DFT results

compound  system  theory  remark  net Bader charge of the molybdenum atom in the ground state [e]  final-state partial charge on Mo from Bader analysis, including the charge of the core hole [e]
bare Mo(110) slab  surface Mo atom (bonded to 10 Mo, and to N of the adsorbate; 0.1 Å above the adsorbate-free surface's top heavy atom) beside intact adsorbed SiH3(NEt2), adsorption density 0.89 nm⁻²  r²SCAN on r²SCAN+rVV10 geometries  at best metastable, as a reacted form is lower  0.27  -0.19